| crystal | space group | system | theory | result |
|---|---|---|---|---|
| La₂Pt₄CuSi₃ | P4̄m2 | (001) slab, terminated by Si over 2 Pt | r2SCAN | WF 4.73 eV |
| CsOH·2H2O | Pca21 | Cl on O's site, site 4a at 0.2 0.19 0.69, in the growth that favours it most | r²SCAN with HSE06 band edges | E_form (E_F at midgap) 0.81 eV |